Calculations on an O atom (bonded to 3 In and 1 Ga at 1.83 to 2.45 Å) in amorphous In-Ga oxide (In:Ga = 2:1) (defect-free, quenched sample 7) with DFT-r2SCAN (remark: such values missed their lab check; a learned potential made the glass) yield a nuclear quadrupole coupling constant C_Q of ¹⁷O of 2.82 MHz and an EFG asymmetry parameter η of 0.67.